Calculated properties

| Formula | Space group | System | Theory | Calculated band gap [eV] | lab value |
|---|---|---|---|---|---|
| ordered Ba₀.₅Sr₀.₅Li₂ | Immm | - | r2SCAN meta-GGA | 0.0 | - |
| WO3 | Pbcn | +1% uniaxial strain along [100] | DSH | 3.6 | unstrained WO3 (phase not stated): band gap 2.7 eV (indirect, approximate) |